Simulation summary

## orthorhombic BaClSe [Immm]
HSE results
formation energy: -2.2 eV atom⁻¹

## monoclinic Fe2Mn2NiPdPt2 [C2/m]
HSE results
remark: doubtful: it relaxed to a cell whose proportions differ from the given one's by over 8%
formation energy: -0.5 eV atom⁻¹

## monoclinic Co4In3Sn3 [P2/c]
GGA-PBEsol results
formation energy: -0.1 eV atom⁻¹

## Cd5MnPt6 [Immm]
SevenNet-0 (machine-learned potential) results
formation energy: -0.3 eV atom⁻¹

## orthorhombic Al3Bi3InP [Pmm2]
SCAN+rVV10 results
remark: doubtful: it includes the strain energy of another functional's geometry
formation energy: -0.1 eV atom⁻¹

## C10H8N2O2Te [P-1]
rVV10 results
formation energy: -0.1 eV atom⁻¹

## Y2MnS4 [Fd-3m]
LDA results
formation energy: -1.7 eV atom⁻¹

## tetragonal CaPb4Te5 [I4/m]
HSE results
formation energy: -0.7 eV atom⁻¹